Relaxed structures from a DFT study of Cu on Ga's site near the interface of amorphous Al2O3 on amorphous InGa3Zn2O8

They can include metastable forms and reference structures, such as a clean host or a free molecule. Learned potentials proposed many of the starting structures, and made any amorphous part.

A periodic cell (Al52CuGa29In10O158Zn20, charge +3, net moment 1 μB), relaxed in r2SCAN:
270
Lattice="11 0 0 0 11 0 0 0 25.3497" pbc="T T T"
O 7.874 9.373 0.213
Ga 8.332 3.882 0.282
O 0.287 9.909 0.305
In 2.518 3.907 0.45
Zn 7.556 0.315 0.664
Zn 3.619 0.679 0.707
O 5.593 7.181 0.676
Ga 9.589 9.103 0.932
Ga 5.542 5.234 0.955
Ga 3.445 7.338 1.018
O 8.949 5.466 1.101
O 5.816 3.207 1.217
O 3.687 5.464 1.191
In 10.983 6.199 1.232
O 1.528 7.735 1.215
O 8.998 2.817 1.647
O 2.998 2.293 1.683
Zn 10.942 2.878 1.733
O 0.375 0.995 1.816
O 3.277 10.136 1.781
Zn 1.434 9.708 1.938
O 6.269 0.356 2.141
O 8.987 10.564 2.125
O 0.789 4.496 2.313
O 9.86 7.79 2.317
Ga 6.035 2.085 2.617
Zn 8.286 6.406 2.707
O 6.021 5.519 2.789
O 3.949 7.838 2.783
O 7.252 8.017 3.048
Ga 10.265 0.383 3.185
Zn 8.681 3.651 3.306
Ga 5.631 7.292 3.327
In 7.274 10.028 3.428
Ga 2.793 1.985 3.452
Ga 3.84 9.911 3.495
O 0.355 9.834 3.636
Zn 4.745 4.551 3.821
O 4.629 2.522 3.851
O 0.95 6.753 3.902
O 7.25 2.439 3.977
Ga 10.684 8.078 3.951
Ga 1.269 4.855 4.055
O 2.806 0.352 4.206
O 9.982 1.875 4.318
O 8.732 5.261 4.259
Zn 2.797 7.178 4.29
O 5.423 9.859 4.417
O 1.748 2.987 4.54
O 3.127 5.249 4.654
O 8.637 10.694 4.9
O 2.977 8.925 5.069
O 5.247 7.29 5.164
Zn 1.563 10.283 5.187
Ga 8.303 1.531 5.259
Ga 5.497 2.449 5.531
O 5.87 4.274 5.58
O 10.021 8.004 5.642
Zn 10.693 2.954 5.828
O 0.52 4.729 5.801
Ga 4.667 8.915 5.975
In 7.777 5.031 6.115
O 6.67 1.196 6.187
Zn 4.774 5.878 6.292
In 2.462 3.838 6.444
O 8.717 2.953 6.528
Zn 10.724 6.329 6.534
In 9.086 9.563 6.64
O 4.064 2.429 6.726
O 0.498 10.259 6.772
O 4.607 10.489 7.056
O 7.086 9.142 7.221
O 0.978 2.502 7.371
O 9.11 5.836 7.421
Ga 6.395 10.837 7.441
O 6.295 5.962 7.606
O 1.179 7.035 7.621
Zn 1.512 0.622 7.714
O 3.614 5.112 7.653
O 4.228 8.072 7.739
O 8.787 0.321 7.926
Ga 0.714 8.735 7.897
Ga 4.412 1.832 8.419
In 8.02 2.285 8.492
Zn 2.867 6.764 8.599
O 9.906 8.956 8.645
In 6.178 7.793 8.699
Ga 3.867 9.784 8.695
O 6.149 1.206 8.774
Ga 5.276 4.822 8.782
O 3.107 0.668 8.893
O 2.046 9.386 8.923
Ga 0.366 2.773 9.119
Zn 9.003 5.154 9.148
O 7.059 4.141 9.357
O 0.279 0.937 9.505
O 9.647 3.265 9.509
Ga 9.722 10.836 9.528
O 4.435 3.276 9.583
O 5.528 9.655 9.656
O 4.741 6.324 9.789
O 1.586 3.942 9.867
O 10.133 6.307 10.29
O 7.638 7.299 10.253
Ga 9.525 8.031 10.307
Zn 1.682 10.822 10.318
O 8.348 0.825 10.481
Zn 6.396 0.174 10.56
O 2.224 6.827 10.732
Ga 3.079 3.297 10.819
O 10.747 9.712 10.855
Zn 7.054 5.174 11.028
In 0.704 5.35 11.165
O 3.022 9.819 11.248
O 2.52 1.696 11.514
Ga 4.165 6.36 11.543
In 9.198 2.309 11.712
Ga 2.195 8.347 11.865
O 8.758 8.773 11.9
O 3.579 4.611 12.041
Cu 7.198 7.83 11.991
O 5.468 0.914 12.14
O 0.004 3.275 12.095
O 8.276 4.202 12.117
O 6.032 6.399 12.129
Zn 3.701 0.205 12.39
Ga 10.309 9.725 12.692
O 10.455 0.716 12.808
Ga 1.167 1.493 12.781
O 3.551 7.542 12.878
O 0.722 8.343 13.049
O 0.413 5.547 13.232
Ga 6.299 1.855 13.449
O 8.116 1.595 13.537
O 2.075 10.992 13.523
Zn 4.423 4.469 13.74
O 6.604 8.63 13.666
O 6.218 3.653 13.808
Al 0.071 3.919 13.814
Al 7.903 4.337 13.814
O 6.787 9.925 13.754
O 1.33 2.692 14.121
Al 0.672 6.966 14.181
O 9.767 9.929 14.472
O 9.446 3.841 14.596
Ga 9.414 0.773 14.661
O 4.81 6.153 14.738
Al 3.638 7.451 14.664
O 7.616 5.825 14.786
O 2.158 6.509 15.04
O 5.549 1.336 15.148
O 3.483 9.191 15.107
Al 2.175 10.436 15.175
O 3.527 3.714 15.373
O 10.43 7.188 15.377
Al 6.462 10.853 15.467
Al 6.085 5.777 15.789
O 10.506 1.769 15.915
Al 1.284 2.315 15.866
O 0.691 4.16 15.874
Al 2.321 4.948 15.887
Al 8.843 6.523 15.91
Al 10.163 8.948 15.925
O 8.069 0.205 16.019
O 2.403 0.97 16.032
O 0.829 9.619 16.064
Al 4.827 2.768 16.16
O 8.511 8.282 16.218
Al 9.825 3.469 16.408
O 5.837 9.51 16.379
O 5.951 4.171 16.575
Al 4.152 9.149 16.801
O 8.968 5.059 16.948
O 8.165 2.682 17.021
O 4.076 7.446 16.957
Al 7.026 8.421 17.057
O 6.809 6.641 17.157
Al 7.436 4.158 17.522
Al 8.046 1.041 17.599
O 2.594 5.187 17.586
O 3.027 10.163 17.569
O 4.418 1.998 17.655
O 1.601 2.53 17.751
Al 1.278 9.579 17.832
Al 2.808 1.002 17.911
O 10.38 3.404 18.233
Al 2.954 6.838 18.152
O 1.546 7.884 18.217
O 10.384 9.084 18.205
O 6.567 0.468 18.344
Al 1.274 4.255 18.439
O 9.499 0.726 18.519
O 1.065 0.199 18.581
Al 0.014 1.742 18.594
O 0.23 5.68 18.559
O 7.154 8.588 18.738
Al 9.6 5.027 18.986
O 9.135 6.818 19.048
Al 10.904 7.399 18.98
O 7.598 4.793 19.128
Al 7.389 6.784 19.059
Al 5.244 1.508 19.225
Al 9.585 10.187 19.437
O 3.5 0.907 19.637
O 4.77 9.293 19.572
Al 6.476 9.97 19.727
O 3.569 6.705 19.774
O 6.122 2.841 20.139
O 1.977 4.205 20.12
O 6.059 6.413 20.15
O 0.586 1.871 20.272
O 8.129 10.298 20.38
Al 1.125 0.123 20.502
Al 6.204 4.635 20.598
Al 4.968 7.801 20.617
O 2.216 9.705 20.574
O 5.735 0.425 20.661
O 9.91 4.703 20.695
O 0.305 7.434 20.704
Al 3.889 10.444 20.674
O 10.611 10.264 20.818
Al 3.042 5.455 20.875
Al 1.409 2.98 21.308
O 4.471 4.541 21.392
O 6.39 8.77 21.38
Al 6.709 1.706 21.576
Al 0.168 5.789 21.61
Al 1.827 8.142 21.568
O 3.705 8.19 21.876
O 8.381 2.369 21.96
O 7.294 4.875 22.046
O 1.923 6.23 21.984
Al 7.747 9.668 22.001
Al 8.967 4.206 22.136
O 1.132 0.412 22.288
O 2.796 2.427 22.294
O 0.511 3.961 22.426
O 3.993 10.898 22.496
Al 10.746 10.204 22.644
Al 4.232 3.37 22.703
O 7.129 0.162 22.846
O 9.868 5.966 22.836
O 9.218 9.071 22.782
O 5.732 2.469 22.866
Al 2.593 0.803 23.089
O 0.933 8.835 23.059
O 5.101 6.393 23.335
Al 6.667 5.765 23.453
Al 4.29 7.895 23.495
Al 5.455 10.814 23.538
Al 8.752 1.696 23.576
Al 9.346 7.459 23.577
O 10.086 0.552 23.921
O 9.342 3.587 23.945
O 7.657 7.131 24.012
Al 0.11 3.96 24.107
O 5.502 9.123 24.078
O 4.121 3.506 24.455
O 2.171 0.541 24.737
O 2.978 8.02 24.654
Al 5.767 2.599 24.785
O 6.709 4.594 24.829
Al 1.152 8.405 24.811
O 5.173 0.869 24.916
O 7.59 1.96 24.905
O 0.978 5.187 24.993
O 10.365 7.708 25.002
O 0.603 2.613 25.136
Al 6.664 8.201 25.065
Al 0.478 0.764 25.292

A periodic cell (Al52CuGa29In10O158Zn20, charge +2, net moment 2 μB), relaxed in r2SCAN:
270
Lattice="11 0 0 0 11 0 0 0 25.3497" pbc="T T T"
O 7.884 9.371 0.213
Ga 8.335 3.876 0.282
O 0.29 9.908 0.313
In 2.514 3.904 0.457
Zn 7.585 0.317 0.68
Zn 3.622 0.672 0.715
O 5.596 7.18 0.675
Ga 9.594 9.095 0.939
Ga 5.542 5.234 0.956
Ga 3.444 7.338 1.025
O 8.949 5.463 1.093
O 5.817 3.2 1.224
O 3.687 5.464 1.184
In 10.983 6.196 1.233
O 1.528 7.733 1.216
O 9.001 2.805 1.64
O 2.998 2.286 1.684
Zn 10.942 2.869 1.75
O 0.373 0.987 1.83
O 3.274 10.136 1.794
Zn 1.432 9.705 1.953
O 6.275 0.335 2.133
O 8.991 10.557 2.127
O 0.794 4.492 2.303
O 9.859 7.779 2.32
Ga 6.03 2.06 2.613
Zn 8.28 6.386 2.71
O 6.017 5.516 2.786
O 3.949 7.835 2.783
O 7.252 8.008 3.044
Ga 10.262 0.368 3.206
Zn 8.685 3.606 3.32
Ga 5.63 7.287 3.332
In 7.277 10.018 3.443
Ga 2.788 1.964 3.452
Ga 3.829 9.902 3.512
O 0.354 9.82 3.647
O 4.628 2.483 3.848
Zn 4.755 4.518 3.816
O 0.961 6.755 3.889
O 7.249 2.393 3.974
Ga 1.277 4.855 4.046
Ga 10.679 8.063 3.959
O 2.777 0.335 4.216
O 8.721 5.23 4.245
O 9.972 1.881 4.306
Zn 2.808 7.17 4.306
O 5.422 9.851 4.414
O 1.746 2.986 4.518
O 3.135 5.238 4.631
O 8.672 10.678 4.893
O 2.985 8.918 5.079
O 5.235 7.281 5.161
Zn 1.553 10.251 5.221
Ga 8.3 1.502 5.274
Ga 5.505 2.404 5.532
O 5.869 4.236 5.547
O 9.986 7.974 5.632
Zn 10.684 2.961 5.817
O 0.519 4.731 5.779
Ga 4.685 8.915 5.992
In 7.763 5.008 6.105
O 6.674 1.15 6.198
Zn 4.768 5.849 6.271
In 2.462 3.817 6.43
O 8.719 2.921 6.529
Zn 10.722 6.319 6.544
O 4.07 2.415 6.715
In 9.096 9.542 6.661
O 0.457 10.21 6.787
O 4.62 10.487 7.062
O 7.077 9.098 7.165
O 0.981 2.497 7.317
O 9.101 5.812 7.396
Ga 6.413 10.797 7.506
O 3.603 5.093 7.627
O 6.279 5.917 7.573
O 1.178 7.031 7.616
Zn 1.482 0.596 7.728
O 4.225 8.071 7.743
O 8.734 0.252 7.968
Ga 0.7 8.713 7.967
Ga 4.411 1.823 8.411
In 8.019 2.252 8.503
Zn 2.87 6.742 8.597
In 6.176 7.76 8.668
O 9.905 8.928 8.733
Ga 3.868 9.791 8.71
O 6.147 1.217 8.782
Ga 5.269 4.795 8.774
O 3.105 0.67 8.886
O 2.046 9.41 8.922
Ga 0.351 2.792 9.063
Zn 8.938 5.111 9.116
O 7.043 4.109 9.341
O 0.27 0.968 9.386
O 9.633 3.252 9.486
O 4.415 3.264 9.579
O 5.589 9.69 9.585
Ga 9.75 10.826 9.581
O 1.587 3.932 9.819
O 4.709 6.3 9.757
O 10.123 6.223 10.227
O 7.579 7.189 10.153
Ga 9.354 7.868 10.244
Zn 1.678 10.862 10.349
O 8.356 0.831 10.499
Zn 6.402 0.188 10.578
O 2.199 6.829 10.681
Ga 3.048 3.27 10.808
O 10.913 9.952 10.89
Zn 7.05 5.196 11.007
In 0.708 5.334 11.133
O 3.094 9.809 11.207
O 2.478 1.664 11.497
Ga 4.172 6.314 11.525
In 9.198 2.332 11.716
Ga 2.196 8.357 11.793
O 8.862 8.679 11.856
O 3.505 4.588 12.039
Cu 7.145 7.795 12.047
O 5.446 0.969 12.118
O 0.005 3.314 12.057
O 8.264 4.21 12.114
O 5.963 6.271 12.164
Zn 3.711 0.189 12.383
Ga 10.297 9.696 12.613
Ga 1.172 1.469 12.811
O 3.53 7.528 12.824
O 10.437 0.792 12.862
O 0.752 8.353 13.019
O 0.449 5.548 13.206
Ga 6.282 1.871 13.45
O 8.095 1.631 13.541
O 2.101 10.982 13.54
Zn 4.454 4.518 13.704
O 6.529 8.687 13.724
O 6.211 3.663 13.843
Al 0.068 3.931 13.77
Al 7.89 4.356 13.808
O 6.729 10.001 13.777
O 1.322 2.711 14.115
Al 0.69 6.971 14.134
O 9.738 9.937 14.385
Ga 9.417 0.794 14.627
O 9.456 3.876 14.586
Al 3.627 7.467 14.583
O 7.601 5.84 14.795
O 4.788 6.182 14.766
O 2.159 6.538 15.041
O 3.474 9.165 15.124
O 5.546 1.359 15.157
Al 2.178 10.432 15.201
O 10.409 7.189 15.294
O 3.535 3.74 15.363
Al 6.465 10.87 15.45
Al 6.071 5.814 15.809
Al 10.158 8.946 15.775
O 10.505 1.788 15.915
Al 1.282 2.34 15.863
O 0.708 4.176 15.9
Al 2.337 4.973 15.884
Al 8.836 6.536 15.905
O 8.08 0.216 16.013
O 2.388 0.984 16.032
O 0.786 9.632 16.066
Al 4.833 2.796 16.152
O 8.552 8.308 16.244
Al 9.839 3.49 16.399
O 5.842 9.547 16.404
O 5.947 4.206 16.597
Al 4.161 9.139 16.813
O 8.984 5.078 16.949
O 8.171 2.7 17.016
O 4.153 7.453 17.06
Al 7.047 8.461 17.059
O 6.854 6.673 17.153
Al 7.448 4.178 17.515
O 3.006 10.163 17.54
Al 8.062 1.054 17.587
O 4.422 2.011 17.647
O 2.606 5.204 17.591
O 1.606 2.54 17.761
Al 1.241 9.579 17.844
Al 2.806 1.007 17.904
O 10.384 3.419 18.238
Al 2.969 6.849 18.175
O 1.556 7.887 18.217
O 10.421 9.096 18.332
O 6.587 0.491 18.359
Al 1.28 4.272 18.431
O 9.504 0.742 18.532
O 1.073 0.213 18.592
Al 0.022 1.756 18.595
O 0.237 5.696 18.58
O 7.165 8.612 18.746
Al 9.608 5.038 18.996
Al 10.911 7.416 19.01
O 7.601 4.804 19.127
Al 7.397 6.806 19.055
O 9.141 6.823 19.079
Al 5.25 1.522 19.215
Al 9.59 10.214 19.472
O 3.511 0.912 19.628
O 4.776 9.311 19.588
Al 6.482 9.992 19.732
O 3.562 6.721 19.808
O 6.12 2.857 20.142
O 1.98 4.218 20.127
O 6.064 6.43 20.146
O 0.59 1.883 20.279
O 8.127 10.319 20.402
Al 1.124 0.137 20.515
Al 6.212 4.652 20.589
Al 4.97 7.815 20.624
O 2.216 9.719 20.592
O 5.737 0.443 20.67
O 9.917 4.702 20.707
O 0.321 7.433 20.733
Al 3.891 10.461 20.68
Al 3.044 5.461 20.894
O 10.604 10.304 20.86
Al 1.417 2.989 21.31
O 4.48 4.552 21.399
O 6.394 8.779 21.397
Al 6.707 1.726 21.568
Al 0.179 5.787 21.626
Al 1.837 8.149 21.585
O 3.71 8.204 21.892
O 8.38 2.373 21.96
O 7.297 4.882 22.047
O 1.933 6.228 22.015
Al 7.753 9.674 22.014
Al 8.969 4.207 22.141
O 1.142 0.431 22.305
O 2.807 2.437 22.296
O 0.52 3.96 22.436
O 4.001 10.909 22.504
Al 4.241 3.381 22.707
Al 10.755 10.219 22.666
O 9.871 5.965 22.846
O 9.223 9.072 22.794
O 7.145 0.173 22.864
O 5.739 2.476 22.872
Al 2.604 0.816 23.101
O 0.942 8.849 23.073
O 5.106 6.399 23.341
Al 6.67 5.766 23.456
Al 4.298 7.902 23.506
Al 5.464 10.821 23.544
Al 8.732 1.675 23.571
Al 9.35 7.46 23.582
O 10.084 0.552 23.934
O 9.341 3.583 23.945
O 7.661 7.129 24.018
Al 0.107 3.954 24.114
O 5.51 9.131 24.088
O 4.122 3.51 24.459
O 2.173 0.543 24.747
O 2.985 8.027 24.663
Al 5.767 2.6 24.791
O 6.707 4.59 24.831
Al 1.157 8.409 24.82
O 5.165 0.876 24.916
O 7.587 1.957 24.911
O 0.977 5.183 24.994
O 10.371 7.708 25.006
O 0.602 2.61 25.146
Al 6.671 8.202 25.072
Al 0.481 0.764 25.306

A periodic cell (Al52CuGa29In10O158Zn20, charge +4), relaxed in r2SCAN:
270
Lattice="11 0 0 0 11 0 0 0 25.3497" pbc="T T T"
Ga 8.361 3.85 0.227
O 7.884 9.371 0.222
O 0.29 9.898 0.308
In 2.518 3.894 0.44
Zn 7.575 0.318 0.713
Zn 3.617 0.674 0.709
O 5.597 7.151 0.655
Ga 9.595 9.095 0.94
Ga 5.544 5.203 0.969
Ga 3.425 7.31 1.035
O 8.935 5.443 1.12
O 5.796 3.194 1.227
O 3.686 5.445 1.209
In 10.981 6.187 1.235
O 1.524 7.726 1.231
O 9.023 2.823 1.626
O 2.982 2.283 1.687
Zn 10.967 2.863 1.729
O 0.369 0.977 1.817
O 3.274 10.145 1.804
Zn 1.428 9.721 1.945
O 8.988 10.561 2.134
O 6.263 0.35 2.162
O 0.771 4.494 2.332
O 9.856 7.779 2.326
Ga 6.033 2.082 2.631
Zn 8.28 6.403 2.712
O 6.013 5.517 2.8
O 3.951 7.833 2.785
O 7.236 8.013 3.012
Ga 10.262 0.381 3.203
Zn 8.697 3.649 3.287
Ga 5.626 7.286 3.345
In 7.278 10.019 3.442
Ga 2.79 1.99 3.46
Ga 3.839 9.917 3.519
O 0.356 9.829 3.644
Zn 4.736 4.542 3.831
O 4.624 2.517 3.858
O 0.948 6.752 3.923
O 7.266 2.455 3.96
Ga 10.679 8.076 3.958
Ga 1.26 4.859 4.07
O 2.8 0.359 4.22
O 9.98 1.884 4.32
O 8.729 5.26 4.252
Zn 2.788 7.188 4.297
O 5.429 9.829 4.423
O 1.757 3.008 4.549
O 3.134 5.265 4.691
O 8.651 10.696 4.893
O 2.989 8.929 5.075
O 5.26 7.285 5.184
Zn 1.562 10.278 5.2
Ga 8.287 1.532 5.254
Ga 5.465 2.436 5.553
O 5.845 4.263 5.587
O 9.999 7.996 5.64
Zn 10.673 2.945 5.849
O 0.497 4.727 5.815
Ga 4.68 8.92 6.004
In 7.758 5.002 6.095
O 6.646 1.171 6.152
Zn 4.743 5.881 6.295
O 8.695 2.947 6.531
In 2.444 3.842 6.475
Zn 10.707 6.334 6.537
In 9.066 9.557 6.642
O 4.036 2.43 6.739
O 0.481 10.261 6.768
O 4.602 10.496 7.064
O 7.055 9.131 7.192
O 0.965 2.504 7.371
O 9.086 5.826 7.399
Ga 6.397 10.841 7.459
O 6.278 5.966 7.584
O 1.177 7.043 7.589
Zn 1.498 0.62 7.72
O 3.61 5.13 7.662
O 4.223 8.075 7.752
O 8.739 0.306 7.927
Ga 0.696 8.739 7.898
Ga 4.398 1.835 8.432
In 8.016 2.292 8.514
Zn 2.852 6.786 8.628
O 9.89 8.951 8.635
In 6.177 7.804 8.714
Ga 3.857 9.799 8.71
O 6.142 1.231 8.762
Ga 5.275 4.825 8.799
O 3.094 0.669 8.896
O 2.034 9.385 8.914
Ga 0.363 2.777 9.129
Zn 8.999 5.162 9.146
O 7.062 4.174 9.352
O 0.263 0.938 9.484
O 9.645 3.282 9.496
Ga 9.705 10.841 9.527
O 4.427 3.287 9.582
O 5.542 9.685 9.635
O 4.751 6.334 9.791
O 1.589 3.952 9.852
O 10.136 6.319 10.264
O 7.629 7.309 10.255
Ga 9.501 8.035 10.308
Zn 1.655 10.816 10.323
O 8.339 0.855 10.466
Zn 6.39 0.196 10.568
O 2.22 6.836 10.698
Ga 3.073 3.302 10.825
O 10.741 9.729 10.838
Zn 7.072 5.214 11.036
In 0.701 5.358 11.153
O 3.031 9.821 11.221
O 2.501 1.698 11.496
Ga 4.18 6.361 11.551
In 9.192 2.319 11.722
Ga 2.194 8.352 11.844
O 8.753 8.795 11.897
O 3.573 4.619 12.038
Cu 7.18 7.869 12.01
O 5.44 0.984 12.095
O 0.003 3.286 12.077
O 8.279 4.218 12.118
O 6.027 6.41 12.139
Zn 3.703 0.211 12.371
Ga 10.299 9.734 12.679
O 10.448 0.726 12.794
Ga 1.161 1.496 12.775
O 3.53 7.536 12.864
O 0.72 8.347 13.025
O 0.427 5.55 13.218
Ga 6.29 1.861 13.436
O 8.113 1.613 13.532
O 2.071 10.991 13.5
O 6.567 8.619 13.628
Zn 4.427 4.471 13.736
O 6.733 9.964 13.712
O 6.217 3.658 13.809
Al 0.07 3.925 13.797
Al 7.9 4.34 13.816
O 1.322 2.696 14.115
Al 0.684 6.972 14.163
O 9.777 9.94 14.462
O 9.453 3.854 14.594
Al 3.643 7.455 14.648
Ga 9.404 0.779 14.661
O 4.805 6.151 14.737
O 7.614 5.823 14.795
O 2.162 6.514 15.036
O 5.56 1.328 15.129
O 3.478 9.196 15.087
Al 2.166 10.434 15.15
O 3.531 3.707 15.368
O 10.434 7.188 15.352
Al 6.481 10.816 15.37
Al 6.081 5.789 15.793
O 10.505 1.772 15.913
Al 1.286 2.315 15.86
O 0.702 4.159 15.891
Al 2.333 4.949 15.879
Al 8.853 6.523 15.897
Al 10.169 8.945 15.893
O 8.062 0.206 16.008
O 2.394 0.958 16.024
Al 4.845 2.761 16.139
O 0.834 9.61 16.058
O 8.53 8.279 16.232
Al 9.836 3.475 16.408
O 5.849 9.53 16.372
O 5.954 4.177 16.575
Al 4.162 9.165 16.765
O 4.09 7.462 16.949
O 8.173 2.688 17.027
O 8.982 5.069 16.956
Al 7.033 8.438 17.05
O 6.809 6.654 17.166
Al 7.443 4.169 17.515
Al 8.05 1.039 17.581
O 4.429 1.988 17.635
O 2.6 5.194 17.581
O 3.043 10.156 17.576
O 1.609 2.517 17.752
Al 1.286 9.574 17.822
Al 2.817 0.995 17.898
Al 2.97 6.846 18.136
O 10.392 3.404 18.238
O 1.556 7.881 18.222
O 10.399 9.078 18.222
O 6.588 0.479 18.38
Al 1.283 4.248 18.424
O 9.502 0.72 18.516
O 1.077 0.188 18.591
Al 0.022 1.736 18.593
O 0.242 5.674 18.603
O 7.161 8.607 18.737
Al 9.603 5.019 19.003
Al 7.399 6.8 19.045
Al 10.911 7.402 18.972
O 7.596 4.803 19.127
O 9.147 6.816 19.074
Al 5.246 1.519 19.204
Al 9.597 10.183 19.435
O 3.521 0.916 19.633
O 4.796 9.321 19.608
Al 6.498 10.011 19.712
O 3.593 6.714 19.761
O 6.095 2.881 20.12
O 2.002 4.19 20.108
O 6.081 6.441 20.161
O 0.591 1.862 20.278
O 8.145 10.284 20.396
Al 1.133 0.116 20.504
Al 6.216 4.671 20.585
Al 4.982 7.817 20.62
O 2.245 9.707 20.6
O 5.763 0.457 20.689
O 9.897 4.668 20.715
O 0.318 7.434 20.707
Al 3.906 10.473 20.681
Al 3.055 5.453 20.842
O 10.627 10.242 20.82
Al 1.423 2.975 21.302
O 4.483 4.573 21.419
O 6.387 8.773 21.431
Al 6.683 1.792 21.519
Al 0.161 5.763 21.609
Al 1.845 8.147 21.577
O 1.923 6.236 21.94
O 3.719 8.148 21.899
O 8.358 2.341 21.973
Al 7.772 9.639 22.003
O 7.289 4.862 22.052
Al 8.955 4.165 22.161
O 1.141 0.398 22.296
O 2.81 2.412 22.287
O 0.553 3.975 22.427
O 4.013 10.887 22.508
Al 10.763 10.183 22.644
Al 4.233 3.37 22.703
O 9.886 5.994 22.819
O 9.238 9.049 22.781
O 7.213 0.139 22.918
O 5.729 2.454 22.867
Al 2.603 0.793 23.094
O 0.949 8.819 23.069
O 5.113 6.393 23.398
Al 8.587 1.431 23.509
Al 6.688 5.747 23.47
Al 4.301 7.909 23.525
Al 5.479 10.816 23.549
Al 9.36 7.452 23.584
O 10.065 0.497 23.906
O 9.344 3.675 23.941
O 7.671 7.116 24.03
Al 0.105 3.951 24.1
O 5.515 9.128 24.101
O 4.124 3.507 24.454
O 2.171 0.53 24.743
O 2.982 8.013 24.675
Al 5.769 2.601 24.794
O 6.704 4.566 24.834
Al 1.154 8.396 24.824
O 5.171 0.872 24.921
O 7.597 1.942 24.909
O 0.982 5.171 25.002
O 10.369 7.696 25.018
O 0.595 2.597 25.126
Al 6.682 8.195 25.075
Al 0.465 0.753 25.28
